Q: What does rev-vdW-DF2 give for Ag (Fm-3m)?
A: The ⟨vF⟩ is 14.33 10⁵ m/s.